r2SCAN+rVV10 run on Cl8 H2 I1 Rb1 in P1̄ finished: number of electrons in occupied 4p states per Rb atom = 6.0, occupied Rb 4p band center relative to the valence band maximum = -8.90 eV, number of electrons in occupied 1s states per H atom = 0.4, occupied H 1s band center relative to the valence band maximum = -5.11 eV, number of electrons in occupied 5p states per I atom = 3.3, number of electrons in occupied 3p states per Cl atom = 5.4